Calculated properties

monoclinic MoWTe$_4$ [P2$_1$/m], [100], [010] shear strain component = +1.5%
functional: PBE+D3(BJ)
mean distance to the nearest neighbour: 2.735 Å
shortest distance from W to its first shell of neighbours: 2.715 Å
longest distance from W to its first shell of neighbours: 2.871 Å

orthorhombic Fe$_2$Mn [Fmmm], ε$_{biax}$ = +1.6% in the (010) plane, all other strains zero
functional: GGA-PBE
mean distance to the nearest neighbour: 2.445 Å
shortest distance from Fe to its first shell of neighbours: 2.445 Å
longest distance from Fe to its first shell of neighbours: 2.507 Å

orthorhombic Hg$_2$K [Imma], +2.4% strain along the [100] axis, no transverse cell relaxation
functional: GGA-PBE
mean distance to the nearest neighbour: 3.351 Å
shortest distance from Hg to its first shell of neighbours: 3.185 Å
longest distance from Hg to its first shell of neighbours: 3.262 Å

WS$_2$, sheet
functional: GGA-PBE
mean distance to the nearest neighbour: 2.420 Å
height between the outermost atoms: 3.145 Å
lattice constant a: 3.186 Å
mean distance from the S site to its 3 nearest neighbours: 2.420 Å

K2As2SnS6 [P-3], on the lattice of Tl2As2SnS6
functional: GGA-PBE
mean distance to the nearest neighbour: 2.489 Å
mean distance from the K site to its 7 nearest neighbours: 3.381 Å

VPO5 [C2/m], +3% shear strain between [010] and [100]
functional: GGA-PBEsol
mean distance to the nearest neighbour: 1.551 Å
shortest distance from O to its first shell of neighbours: 1.540 Å
longest distance from O to its first shell of neighbours: 1.567 Å

Ti$_3$C$_2$Si MAX phase, +1% strain along the [1$\bar{1}$00] axis, no transverse cell relaxation
functional: r²SCAN
mean distance to the nearest neighbour: 2.212 Å
shortest distance from C to its first shell of neighbours: 2.094 Å
longest distance from C to its first shell of neighbours: 2.203 Å

NaBiS2 [I41/amd], +2.4% uniaxial strain along [100], other dimensions held
functional: LDA
mean distance to the nearest neighbour: 2.780 Å
shortest distance from S to its first shell of neighbours: 2.771 Å
longest distance from S to its first shell of neighbours: 2.947 Å

VReSe4 [P-6m2], on the lattice of WReSe4
functional: PBE+D3(BJ)
mean distance to the nearest neighbour: 2.500 Å
mean distance from the V site to its 6 nearest neighbours: 2.476 Å

tetragonal WSi2 [I4/mmm], -2.25% biaxial strain in the (100) plane, other dimensions held
functional: GGA-PBE
mean distance to the nearest neighbour: 2.563 Å
shortest distance from W to its first shell of neighbours: 2.570 Å
longest distance from W to its first shell of neighbours: 2.597 Å

TiSe$_2$, sheet
functional: GGA-PBEsol
mean distance to the nearest neighbour: 2.534 Å
height between the outermost atoms: 3.114 Å
lattice constant a: 3.463 Å
mean distance from the Se site to its 3 nearest neighbours: 2.534 Å

orthorhombic SbBN$_2$ [Pmma], cell parameters taken from AlBN$_2$
functional: rev-vdW-DF2
mean distance to the nearest neighbour: 1.500 Å
mean distance from the Sb site to its 3 nearest neighbours: 1.901 Å

cubic AuLi$_2$Sb [F$\bar{4}$3m], +2.4% strain along the [111] axis, no transverse cell relaxation
functional: r²SCAN
mean distance to the nearest neighbour: 2.838 Å
shortest distance from Au to its first shell of neighbours: 2.833 Å
longest distance from Au to its first shell of neighbours: 2.927 Å

trigonal Zn$_5$MgS$_4$Te$_2$ [P3m1], ε$_{biax}$ = +4.5% in the (0001) plane, all other strains zero
functional: GGA-PBEsol
mean distance to the nearest neighbour: 2.436 Å
shortest distance from Te to its first shell of neighbours: 2.615 Å
longest distance from Te to its first shell of neighbours: 2.833 Å

tetragonal Al$_5$P$_4$As [I$\bar{4}$], ε$_{biax}$ = -3% in the (001) plane, all other strains zero
functional: GGA-PBEsol
mean distance to the nearest neighbour: 2.330 Å
shortest distance from P to its first shell of neighbours: 2.322 Å
longest distance from P to its first shell of neighbours: 2.327 Å

cubic NbSrO$_3$, ε$_{biax}$ = +2.4% in the (001) plane, all other strains zero
functional: GGA-PBE
mean distance to the nearest neighbour: 2.226 Å
shortest distance from Sr to its first shell of neighbours: 2.907 Å
longest distance from Sr to its first shell of neighbours: 2.941 Å

monoclinic Al$_2$GaIn$_2$P$_5$ [Cm], ε$_{biax}$ = +2.25% in the (100) plane, all other strains zero
functional: GGA-PBEsol
mean distance to the nearest neighbour: 2.429 Å
shortest distance from In to its first shell of neighbours: 2.549 Å
longest distance from In to its first shell of neighbours: 2.587 Å

rhombohedral CdMg$_6$S$_7$ [R$\bar{3}$m], cell parameters taken from Mg$_6$ZnS$_7$
functional: GGA-PBE
mean distance to the nearest neighbour: 2.595 Å
mean distance from the Cd site to its 6 nearest neighbours: 2.690 Å

monoclinic FeSbTe$_4$ [P2/m], [010], [001] shear strain component = +5.4%
functional: rev-vdW-DF2
mean distance to the nearest neighbour: 2.641 Å
shortest distance from Te to its first shell of neighbours: 2.570 Å
longest distance from Te to its first shell of neighbours: 2.607 Å

Ru5Pt3 [P-6m2], +2% biaxial strain in the (0001) plane, other dimensions held
functional: r²SCAN
mean distance to the nearest neighbour: 2.678 Å
shortest distance from Ru to its first shell of neighbours: 2.610 Å
longest distance from Ru to its first shell of neighbours: 2.780 Å

ScTaO4 [P-4m2], on the lattice of LuTaO4
functional: GGA-PBEsol
mean distance to the nearest neighbour: 2.025 Å
mean distance from the Sc site to its 4 nearest neighbours: 2.065 Å

orthorhombic VS [Cmcm], cell parameters taken from VSe
functional: GGA-PBEsol
mean distance to the nearest neighbour: 2.525 Å
mean distance from the S site to its 6 nearest neighbours: 2.559 Å

M'-YTaO4 [P2/c], +1.6% biaxial strain in the (001) plane, other dimensions held
functional: GGA-PBE
mean distance to the nearest neighbour: 2.000 Å
shortest distance from O to its first shell of neighbours: 1.895 Å
longest distance from O to its first shell of neighbours: 2.017 Å

tetragonal Ca$_6$PSbCl$_6$ [P4/mmm], cell parameters taken from Ca$_6$PAsCl$_6$
functional: GGA-PBE
mean distance to the nearest neighbour: 2.825 Å
mean distance from the Sb site to its 6 nearest neighbours: 2.918 Å

rhombohedral GaB$_4$N$_3$P$_2$ [R3m], ε$_{biax}$ = +3% in the (0001) plane, all other strains zero
functional: GGA-PBEsol
mean distance to the nearest neighbour: 1.688 Å
shortest distance from Ga to its first shell of neighbours: 1.915 Å
longest distance from Ga to its first shell of neighbours: 1.915 Å

HfZrSi2O8 [I-4m2], +2.4% uniaxial strain along [100], other dimensions held
functional: GGA-PBE
mean distance to the nearest neighbour: 1.730 Å
shortest distance from Zr to its first shell of neighbours: 2.149 Å
longest distance from Zr to its first shell of neighbours: 2.295 Å

rhombohedral GeSiCSn [R3m], +2% strain along the [0001] axis, no transverse cell relaxation
functional: GGA-PBEsol
mean distance to the nearest neighbour: 2.106 Å
shortest distance from Si to its first shell of neighbours: 1.904 Å
longest distance from Si to its first shell of neighbours: 1.904 Å

rhombohedral NiRh [R$\bar{3}$m]
functional: GGA-PBEsol
mean distance to the nearest neighbour: 2.565 Å
lattice constant a: 2.613 Å
lattice constant c: 12.45 Å
mean distance from the Rh site to its 12 nearest neighbours: 2.589 Å

rhombohedral SnFe$_2$PbO$_6$ [R3], [1$\bar{1}$00], [11$\bar{2}$0] shear strain component = +4.5%
functional: GGA-PBE
mean distance to the nearest neighbour: 2.017 Å
shortest distance from Pb to its first shell of neighbours: 2.441 Å
longest distance from Pb to its first shell of neighbours: 2.644 Å

AuSbTe2 [R3m], -1.5% biaxial strain in the (0001) plane, other dimensions held
functional: GGA-PBE
mean distance to the nearest neighbour: 2.892 Å
shortest distance from Te to its first shell of neighbours: 2.809 Å
longest distance from Te to its first shell of neighbours: 3.286 Å

trigonal In$_2$O$_3$ [P$\bar{3}$m1], cell parameters taken from Y$_2$O$_3$
functional: r²SCAN
mean distance to the nearest neighbour: 2.260 Å
mean distance from the In site to its 7 nearest neighbours: 2.375 Å

PbI$_2$, sheet, under an in-plane biaxial strain of -1%
functional: GGA-PBEsol
mean distance to the nearest neighbour: 3.208 Å
height between the outermost atoms: 3.775 Å
shortest distance from Pb to its first shell of neighbours: 3.208 Å
longest distance from Pb to its first shell of neighbours: 3.208 Å